Computed values

At the r²SCAN+U level, cubic SrNiO$_{3}$ (strontium nickelate) in Pm$\bar{3}$m shows an energy of formation of -1.7 eV per atom.
At the rev-vdW-DF2 level, hexagonal Be$_{4}$MoSc in P$\bar{6}$m2 shows an energy of formation of -0.1 eV per atom.
At the r²SCAN+rVV10 level, RbNaHg2Cl6 in Pmn21 shows an energy of formation of -1.4 eV per atom.
At the DFT (r2SCAN) level, La2Ni3Pb2 in R-3m shows an energy of formation of -0.3 eV per atom.
According to r²SCANh, monoclinic AlCaCuN$_{2}$ in P2/m has an energy of formation of -0.8 eV per atom.
At the DFT (r2SCAN) level, monoclinic FeN$_{3}$Zn$_{3}$ in Pm shows an energy of formation of 0.0 eV per atom.
At the DFT (r2SCAN) level, TaNiB2 in Pnma shows an energy of formation of -0.7 eV per atom.
At the DFT-PBEsol level, orthorhombic AgCFKO$_{3}$ in Pmc2$_{1}$ shows an energy of formation of -1.4 eV per atom.
According to r²SCAN+U, triclinic MgO$_{6}$ScV$_{2}$ in P1 has an energy of formation of -2.9 eV per atom.
According to DFT (r2SCAN), U7Si2P in Cm has an energy of formation of -0.4 eV per atom.
At the r²SCAN+rVV10 level, trigonal K$_{3}$S$_{4}$Ti in P3 shows an energy of formation of -1.4 eV per atom.
According to hybrid DFT (HSE06), orthorhombic MnI$_{2}$ (manganese iodide) in Pnnm has an energy of formation of -0.9 eV per atom. In experiments on MnI2 (P-3m1), the formation enthalpy is -238.9 kJ/mol (298 K).
At the r²SCAN0 level, tetragonal Ba$_{2}$F$_{6}$Mg in I4/mmm shows an energy of formation of -4.2 eV per atom.
According to rev-vdW-DF2, ZrO(CN2) in Imm2 has an energy of formation of -1.2 eV per atom.
At the DFT-PBE level, hexagonal Os$_{3}$Si$_{2}$Y in P6/mmm shows an energy of formation of -0.4 eV per atom.
At the DFT (r2SCAN) level, NaUO<sub>3</sub>Br in #63 (without spin polarization) shows an energy of formation of -2.7 eV per atom.
At the DFT-PBE level, Chevrel-phase Mo$_{6}$S$_{8}$Sr shows an energy of formation of -0.9 eV per atom.
According to DFT (r2SCAN), tetragonal LuNaO$_{2}$ in P4/mmm has an energy of formation of -2.5 eV per atom.
At the DFT (r2SCAN) level, RbMnCrS2 in Cccm shows an energy of formation of -1.1 eV per atom.
According to DFT (r2SCAN), triclinic Ag$_{2}$F$_{11}$Li$_{4}$ in P1 has an energy of formation of -2.0 eV per atom.
According to r²SCAN+rVV10, orthorhombic PdSTe in P2$_{1}$2$_{1}$2$_{1}$ has an energy of formation of -0.3 eV per atom.
According to DFT-PBE, tetragonal Au$_{2}$Si$_{2}$Th in I4/mmm has an energy of formation of -0.6 eV per atom.
At the hybrid DFT (HSE06) level, BaCd(SO4)2 in R-3m shows an energy of formation of -1.9 eV per atom.
According to DFT (r2SCAN), monoclinic O$_{4}$PtRb$_{2}$Sr in P2/c has an energy of formation of -1.6 eV per atom.
According to r²SCAN+rVV10, Fr2PdBr4 in I4/mmm has an energy of formation of -1.3 eV per atom.
According to r²SCAN+rVV10, orthorhombic CaLaNS in Pnma has an energy of formation of -2.0 eV per atom.
At the r²SCAN+rVV10 level, tetragonal AsMn$_{2}$NaTe in I4mm shows an energy of formation of -0.6 eV per atom.
According to DFT (r2SCAN), orthorhombic AuCs$_{2}$P in Cmcm has an energy of formation of -0.6 eV per atom.
At the r²SCAN+U level, orthorhombic KO$_{20}$V$_{8}$ in Pmm2 shows an energy of formation of -2.3 eV per atom.
At the r²SCAN+rVV10 level, tetragonal BaCoS$_{2}$ in P4/nmm shows an energy of formation of -1.4 eV per atom.
According to DFT (r2SCAN), tetragonal AsHThTi in P4/nmm has an energy of formation of -1.0 eV per atom.
At the r²SCAN+rVV10 level, K4CrAgP3 in P21/m shows an energy of formation of -0.4 eV per atom.